[r2SCAN] Ir₃Sn₂Bi₂ in P3̄m1: formation energy per atom = -0.07 eV per atom
[r2SCAN+rVV10] MgAl6As4Se4 in I-42m: formation energy per atom = -0.85 eV per atom
[r2SCAN] Hg₃CdIn₂O₄(BO₃)₂ in Pbam: formation energy per atom = -1.50 eV per atom
[r2SCAN] Na₂CaRu₄P₄ in I4/mmm: formation energy per atom = -0.83 eV per atom
[HSE06+D3] ordered AlAs₀.₅P₀.₅ in I4̄2d: formation energy per atom = -0.61 eV per atom
[r2SCAN] Mo₃AlB₈ in P6/mmm: formation energy per atom = -0.24 eV per atom
[r2SCAN] LaYRu4Si4 in Cmmm: formation energy per atom = -0.95 eV per atom
[r2SCAN] dolomite-type BaSn(BO₃)₂: formation energy per atom = -2.61 eV per atom
[HSE06] Ge₂Si₁₇ in R3: formation energy per atom = 0.01 eV per atom
[r2SCAN+rVV10] CaAgBi2 in P4/nmm: formation energy per atom = -0.44 eV per atom
[r2SCAN] Tl₄Sr₈InNb₁₀ReO₄₀ in P4/m: formation energy per atom = -2.78 eV per atom
[r2SCAN] BiCuCl₂F₂ in C2/c: formation energy per atom = -1.50 eV per atom
[r2SCAN] Mn2FeAl4Si2 in I4/mmm: formation energy per atom = -0.30 eV per atom
[r2SCAN] Ta26CuC27 in Fm-3m, no spin: formation energy per atom = -0.62 eV per atom
[r2SCAN] Cr₃Nb₉S₁₆ in P6̄: formation energy per atom = -1.16 eV per atom
[r2SCAN] LiBaMgAlGeN₄ in I4̄: formation energy per atom = -0.94 eV per atom